Computed values

The O self-interstitial neighboring Cl replacing O in monoclinic ZrO₂ (P2₁/c) (charge -2, spin 1/2, on the O site with 3 Zr at a mean 2.09 Å, about C1 symmetry, nucleus: Zr with 7 O at 2.05 to 2.28 Å, 5.63 Å from the atom with the most spin) was studied in DD-PBE0 on HSE06 geometries (remark: not checked against measurements), where its C_Q(⁹¹Zr) equals -24.3 MHz.
Within r2SCAN on HSE06 geometries, Y replacing Zr neighboring F replacing O in HfZrO₄ (Pc) (polar orthorhombic phase, Hf and Zr in alternate (001) planes, charge -1, spin 1/2, on the O site with 1 Hf and 2 Zr at a mean 2.11 Å, about C1 symmetry, nucleus: Zr with 6 O at 2.11 to 2.40 Å and 1 F at 2.19 Å, with the most spin) (remark: not checked against measurements; this charge is never the stable one) is found to have a C_Q(⁹¹Zr) of 21.5 MHz.